Formula	Space group	Functional	Remark	Static permittivity
rhombohedral Ca2BiNbO6	R-3	DFT (PBEsol)	doubtful: two programs disagree under PBEsol	147.5